Calculated properties

Within DFT-r2SCAN, Ag substituting for Ru at the Σ3 (112)[1-10] symmetric tilt grain boundary in CsCl-type RuAl (substituting on the most compressed Ru site, one solute atom per 0.87 nm²) (remark: not checked against measurements; the host has moments that may be an artifact) is found to have a ΔE_seg from a substitutional site in bulk RuAl (negative = attractive) of 0.35 eV.